First-principles data

According to r2SCAN+rVV10, an O atom (in C9H17N2O3Zr; bonded to C and O; accepting an H bond from O; one of 2 alike) of the adsorbed product of the step O-Zr(C5H5)(NMe2)2* + O3 → O-Zr(NMe2)2(C5H5O3)* (earlier: ZrCp(NMe2)3 binds at O-H and loses NMe2 as HNMe2) on α-cristobalite SiO2(101) surface with 4.9 single silanol groups per nm² (coverage 0.61 per nm²) (remark: the product may have lower forms) has an O–C bond length of 1.46 Å, a d(O–O) of 1.47 Å, a d(H···A) of the H-bond accepted from O of 1.99 Å and a vertical distance above the highest heavy atom of the adsorbate-free surface of 2.0 Å.
At the r2SCAN+rVV10 level, an O atom (bonded to C, and to Hf of the surface; accepting an H bond from O) of intact adsorbed acetylacetone (enol) on aminated m-HfO2(001) with 3.8 bridging NH2/nm² and 3.8 bridging OH/nm² (coverage 0.95 per nm²) (remark: the surface is metastable, as it has a lower form; at best metastable, as a reacted form is lower) shows an O–C bond length of 1.25 Å, a r(O_ads–Hf_surf) of 2.47 Å, a d(H···A) of the H-bond accepted from O of 1.76 Å and a vertical distance above the highest heavy atom of the adsorbate-free surface of 1.0 Å.
At the r2SCAN+rVV10 level, an O atom (in CH2O; bonded to C, and to Si of the surface) of reacted HCHO (inserted into a surface Si-Si bond) on Si(100)-(2×1) slab with one OH at the same end of every dimer in a row and one H at the opposite end (coverage 0.85 per nm²) (remark: the surface is metastable, as it has a lower form; other products may be lower) shows an O–C bond length of 1.42 Å, a r(O_ads–Si_surf) of 1.64 Å and a vertical distance above the highest heavy atom of the adsorbate-free surface of -0.3 Å.